DFT results

1. Ba4AsTe2Br [I4/mmm], on the lattice of Ba4SbTe2Br: PET-OMAD-S+D3(BJ) (machine-learned potential) G$_{VRH}$ 17.37 GPa, aggregate Young's modulus Y (VRH) 43.08 GPa, stiffness matrix element C11 73.57 GPa, stiffness matrix element C12 5.06 GPa, stiffness matrix element C13 6.76 GPa, stiffness matrix element C33 64.39 GPa
2. trigonal Co$_{6}$RhRu$_{3}$ [P3m1], +3% uniaxial strain parallel to [1$\bar{1}$00]: HSE (remark: doubtful) average DOS within approximately ±0.2 eV of the Fermi level 0.431 states/eV per atom
3. PtCoNi2B4 [Pm]: PET-OMat-S (machine-learned potential) (remark: without LO-TO splitting) highest phonon wavenumber at q = 0 (without LO–TO splitting) 706 cm^-1
4. monoclinic MoWSSe$_{3}$ [Pm], -1.6% uniaxial strain parallel to [010]: PBE0@PBE computed direct gap E$_{g}$,dir 2.369 eV
5. tetragonal CrSrO$_{2}$ [P4/mmm], +2% isotropic strain within the (100) plane: HSE average volume per atom 14.1 Å³ per atom
6. LiNbO3-type SnZnO$_{3}$ [R3c]: r²SCAN effective mass of electrons 0.22 m_e
7. C7H5BrS2 [P21]: rVV10 average volume per atom 13.2 Å³ per atom
8. B2 AlPt [Pm$\bar{3}$m]: r²SCAN average v$_{F}$ 10.70 10⁵ m/s